- a-SiBCN (8 at.% H, Si28B24N54C8H10 supercell), reaction B-N + H2O → B-OH + H-N of one molecule with one B-N bond, at one 1.43 Å bond picked as typical, with the attacked B bonded to 3 N, and the leaving N to 3 B at angles of 111° and 123° to the bond, before the molecule comes: r2SCAN+rVV10 (remark: the glass is a bond-switching model) net Bader charge of the boron atom under attack 2.26 e, net Bader charge on the departing N -2.26 e